| formula | space group | case | method | calculated gap between the highest occupied and lowest unoccupied levels [eV] |
|---|---|---|---|---|
| Al$_2$B$_6$N$_5$P$_3$ | P3m1, No. 156 | S dopant on a P site (site 1 of 3), 16.7% S | TM | 0.000 |